Calculated properties

crystal  system  functional  remark  result
reaction Rh(Me-amd)(CO)2* → Rh(Me-amd)(CO)* + CO* on Rh(111) precovered with 10.2 Si per nm²  1.57 nm² cell, Me-amd: N,N'-dimethylacetamidinate  rev-vdW-DF2  this method missed its lab check on clean surfaces' barriers; the barrier may be too high, as the path starts above the reactants' lowest state; it binds differently on the clean surface  energy of the transition state less that on the clean surface, both relative to the gas 0.85 eV
a-In-Ga-O (cation ratio In:Ga = 2:1)  O atom (bonded to 1 In and 2 Ga; 2.73 Å from the defect) at an O vacancy holding one H (charge +1; as H on metal; the missing O was bonded to 1 In and 2 Ga; nearest metals Ga at 1.9 Å, Ga at 2.5 Å, In at 2.6 Å, In at 2.9 Å and Ga at 3.6 Å)  r²SCAN  not checked against measurements; a learned potential made the glass; without the cell's charged background, about 0.2 eV higher per unit of positive charge; with the core hole its sign may differ  initial-state O 1s binding-energy shift (relative to its element's mean in the defect-free film) 0.69 eV; initial-state O 1s binding-energy shift (relative to the same atom without the defect) 0.14 eV
diffusion of the pair of substitutional Al and a vacancy on Ta sites along the Σ7 (21-30) twin boundary in WC-type TaN  -  r²SCAN  not checked against measurements; not relaxed in its magnetic state  migration barrier in the easiest direction minus the bulk's 0.28 eV; migration barrier in the easiest direction minus the bulk's, plus the segregation energy -1.16 eV
surface reaction CH₂C(CH₂)NCHCHN_ads → CH₂C(CH₂)N_ads + CHCHN_ads on NiAl(100), Al termination  -  optB88-vdW//rev-vdW-DF2  not checked against measurements  reaction energy (each species adsorbed separately) -1.66 eV
TiN(001)/monoclinic HfO₂(010)/TiN(001) capacitor  added O atom (bonded to 5 Ti at 2.09 to 2.22 Å; 2.3 Å into the electrode from the electrode's outer plane) at interstitial O (2.3 Å into the electrode from the electrode's outer plane) in a stack  PBEsol ΔSCF on r2SCAN geometries  atoms' shifts narrowly missed their lab check; one small model of the interface; the stack has a lower, rebuilt form; includes a wider rearrangement of the stack; atoms move off their sites  core-level O 1s binding energy (from the Fermi level, calibrated to one measured line) 531.05 eV
a-In-Ga-O (cation ratio In:Ga = 1:5)  Ga atom (bonded to 5 O at 1.83 to 2.12 Å), defect-free, quenched sample 3  r2SCAN with semicore states  such values missed their lab check; a learned potential made the glass  quadrupole coupling C_Q of ⁷¹Ga -25.5 MHz
gaseous Fe(C5F5)(C5H5) (C5F5 has SMILES Fc1c(F)c(F)[c-](F)c1F)  from the crystal with space group P21/m, 2 formula units per primitive cell  rev-vdW-DF2  -  dipole moment 2.07 D; lowest harmonic wavenumber 32 cm-1; mean Fe-C bond length 2.023 Å
Sb2Te3  recoiling Te atom, tetradymite structure, bonded to 3 Sb, 140-atom cell at 0 K, at r2SCAN+rVV10's lattice, kicked about 3° off [0001], 53° from pointing at a bonded neighbour, on a line that passes 2.3 Å from the Te atom 3.8 Å ahead, one trajectory after a recoil of 11.9 eV  r2SCAN molecular dynamics  an atom ends near the limit at which its site counts as vacant  number of vacant Sb sites left 1; number of vacant Te sites left 0.00